Simulation summary

According to r²SCAN, Al2Zr5N3 [R-3m] has a cell volume per atom of 15.5 Å3/atom.
According to r²SCAN, cubic Fe2MoAl [Fm-3m, No. 225] (remark: not an altermagnet) has a spin polarisation of the current along its most favourable direction of 0.00 %, a maximum altermagnetic splitting ΔE_max of 0.00 eV and an average AM spin splitting of 0.000 eV.
According to G0W0 with the Wannier-Mott model (from r2SCAN), LiGeSbTe3 [P3m1] (remark: estimated for the indirect exciton, with the direct one at 1.17 eV, and with the binding by the Wannier-Mott model) has a computed G0W0+BSE optical gap of 1.10 eV.
At the r²SCAN level, an orthorhombic LaAsTe(1 0 1) slab [Pnma, No. 62] shows a surface energy of 0.67 J/m².
According to r²SCAN, a monoclinic Ge(SeO3)2(1 0 1) slab [P21/c, No. 14] has a surface energy of 0.72 J/m².
According to r²SCAN, Pd9Si2 [Pnma] has a net spin moment of 0.00 Bohr magnetons per atom.
According to r²SCAN, monoclinic BiNb2O6 [C2/m, No. 12] has an enthalpy of formation of -2.41 eV atom⁻¹.
At the r²SCAN level, perovskite KZnF3 shows a ρ_calc of 4.05 g/cc, an energy relative to competing phases of -22 meV/atom and an atomisation energy per atom of 3.83 eV atom⁻¹. In the lab, it shows a density of 4.02 g/cm³ (perovskite).